{"formula": "Al3Ag", "case": "(111) slab, t ≈ 9 Å, outermost Ag atoms replaced with Ga", "xc": "DFT (PBEsol)", "mean NN distance [Å]": 2.816, "z_max − z_min of the atomic positions [Å]": 6.967, "nearest-neighbor distance between a substituted site and the rest of the film [Å]": 2.849}
{"formula": "α-GeSe", "sg": "Pnma", "case": "isolated sheet, 1L", "xc": "DFT (r2SCAN)", "remark": "doubtful: it includes the strain energy of another functional's geometry", "formation enthalpy [eV per atom]": -0.13}
{"formula": "orthorhombic SiCO4", "sg": "C2221", "case": "(110) facet, 4.5 Å thick film", "xc": "hybrid DFT (HSE06)", "EA [eV]": 1.65}
{"formula": "NbSiAs", "case": "(100) slab, t ≈ 10 Å, outermost As atoms replaced with Sn", "xc": "DFT-LDA", "D(E) averaged from about 0.2 eV below to about 0.2 eV above E_F [states/eV per atom]": 0.506}
{"formula": "rhombohedral Ga5AlAs6", "sg": "R3", "xc": "HSE06+D3(BJ)", "calculated largest spacing between adjacent energy levels near the Fermi level [eV]": 1.298, "calculated energy of the lowest unoccupied state relative to the highest occupied state [eV]": 1.298}
{"formula": "anti-CdI2-type Ti2O", "case": "(10-10) facet, 5.2 Å thick film", "xc": "DFT (PBE)", "surface energy γ [J/m2]": 2.51}
{"formula": "tetragonal BaCdPF", "sg": "P4/nmm", "case": "(100) facet, 4.3 Å thick film", "xc": "BLYP", "remark": "doubtful: it includes the strain energy of another functional's geometry", "surface energy γ [J/m2]": 0.52}
{"formula": "monoclinic SnPt2S6", "sg": "C2/m", "xc": "r²SCAN+D3(BJ)", "unit-cell edge length a [Å]": 12.76, "lattice parameter b [Å]": 3.578, "unit cell dimension c [Å]": 8.463, "mass per unit volume [g/cc]": 6.223, "mean NN distance [Å]": 2.404, "lattice angle β of the conventional cell [deg]": 104.3}
{"formula": "cassiterite (SnO2)", "measured": "band gap 3.6 eV (n-type)", "xc": "PBE0@PBE", "calculated minimum direct band gap [eV]": 3.502}
{"formula": "2H delafossite CuGaO2", "case": "(11-20) facet, 6.0 Å thick film", "xc": "DFT (PBE)", "surface energy γ [J/m2]": 0.80}
{"formula": "triclinic ordered AgGaS1.5Te0.25Se0.25", "sg": "P1", "case": "Mg_{Ga} center (site 3 of 4), dopant: Mg, 12.5%", "xc": "DFT (PBE)", "remark": "doubtful: the moment doesn't fit the electron count, so bands are partly filled on this k-mesh", "cell spin magnetic moment [μB]": 0.708, "highest spin magnetic moment among all atomic sites [μB]": 0.073}
{"formula": "B2 NiAl", "sg": "Pm-3m", "case": "(110) facet, 10.1 Å thick film", "xc": "DFT (PBE)", "remark": "doubtful: it includes the strain energy of another functional's geometry", "surface energy γ [J/m2]": 1.55}
{"formula": "trigonal Pt2Ge", "sg": "P31m", "xc": "DFT (PBE)", "D(E) averaged from about 0.4 eV below to about 0.4 eV above E_F [states/eV per atom]": 0.225}
{"formula": "monoclinic ordered W0.5Mo0.5Si2", "sg": "C2/m", "case": "(100) facet, 15.7 Å thick film", "xc": "DFT (PBE)", "mean NN distance [Å]": 2.579, "height difference between the highest and lowest nuclei in the film [Å]": 14.26, "shortest interatomic distance d_min [Å]": 2.531}
{"formula": "hexagonal Ti6GaBSb", "sg": "P-6", "case": "neutral V_{Ti} center (14-fold site), 27-atom supercell, elemental reference states", "xc": "PET-MAD-S 1.6 (machine-learned potential)", "defect formation enthalpy ΔH_f [eV]": 3.32}
{"formula": "tetragonal Mn2IrAu", "sg": "P4/mmm", "case": "(110) facet, 7.9 Å thick film", "xc": "DFT (PBE)", "remark": "not the ground state; doubtful: it includes the strain energy of another functional's geometry", "surface energy γ [J/m2]": 1.90}